Calculated properties

According to HSE06 ΔSCF on r²SCAN+rVV10 geometries, an Al atom (in C3H8AlO2; bonded to 2 O, and to 3 O of the surface) of the adsorbed product of the step O-AlMe(OiPr)* + H2O → O-Al(OH)(OiPr)* + CH4 (earlier: AlMe2(OiPr) monomer binds at O-H and loses Me as CH4) on hydroxylated alpha-phase Al2O3 (0001) with 15.3 × 10¹⁴ bridging OH groups per cm² (coverage 0.73 × 10¹⁴ cm⁻²) (remark: its lab check passed, but had no case like this; the product may have lower forms) has an Al 2p3/2 binding energy shift relative to the substrate peak of 0.26 eV.